Computed values

| Formula | System | Method | Remark | Result |
|---|---|---|---|---|
| OH-terminated amorphous HfO2 (6.7 groups/nm²) bearing O-Ru(PhEt)(Et-chd·H)* formed from Ru(PhEt)(Et-chd) and O-H* | reaction Ru(PhEt)(Et-chd·H)* + H2 → RuH(PhEt)* + Et-chd·H2, 1.19 nm² cell, gas at 10 Pa | transition-state theory on rev-vdW-DF2//r2SCAN+rVV10 | not checked against measurements; a lower path may exist; one patch of a glass that a learned potential made; the precursor's own reaction is doubtful; the saddle may be that of another motion | Arrhenius activation energy of the surface reaction starting from the adsorbed state at 250 °C 1.13 eV; log10 k_fwd (k_fwd in s⁻¹, adsorbed reactant) at 250 °C 1.1; log10 γ (γ = reaction probability per collision) at 250 °C -12.2 |
| bare (100) face of TiN | reaction [C5H7O2]* + Ru(EtCp)(NC4H4) → EtCp* + [C5H7O2]Ru(NC4H4)* (Ru(EtCp)(NC4H4) = (ethylcyclopentadienyl)(pyrrolyl)ruthenium) at a full inhibitor layer of acetylacetone (enol) (bound by Hacac → C5H7O2* + ½ H2; 3.4 per nm²), 1.78 nm² cell, gas at 10 Pa | transition-state theory on r2SCAN+rVV10 | not checked against measurements; from a constrained structure, not a true saddle; its electronic state is in doubt; with estimated vibrations | log₁₀ of the Arrhenius prefactor for the surface reaction starting from the adsorbed state, in s⁻¹, at 250 °C 13.1; log10 k_fwd (k_fwd in s⁻¹, adsorbed reactant) at 250 °C -51.7 |
| pristine Cu(100) | reaction Ru(EtCp)2 → C14H17Ru* + H* (by C-H scission; Ru(EtCp)2 = bis(ethylcyclopentadienyl)ruthenium) at a full inhibitor layer of butanethiol (bound by BuSH → C4H9S* + ½ H2; 5.9 per nm²), 1.01 nm² cell | optB88-vdW//r2SCAN+rVV10 | not checked against measurements; a surface atom is drawn up, over an unknown barrier; crowded by its periodic images; from a constrained structure, not a true saddle; its electronic state is in doubt | activation energy from the adsorbed state 4.33 eV |
| bare Ru(10-10) | reaction Ru(EtCp)2 → Ru(EtCp)* + EtCp* (Ru(EtCp)2 = bis(ethylcyclopentadienyl)ruthenium) at a full inhibitor layer of aniline (bound by aniline → C6H6N* + ½ H2; 3.3 per nm²), 0.92 nm² cell | optB88-vdW//r2SCAN+rVV10 | not checked against measurements; from a constrained structure, not a true saddle; its electronic state is in doubt; r2SCAN+rVV10's magnetism here may be an artefact; the inhibitors move aside, over an unknown barrier | apparent barrier (transition state vs. separated reactants) 4.55 eV; increase in TS energy caused by the inhibitor, relative to the uninhibited surface, each at its best site 7.30 eV |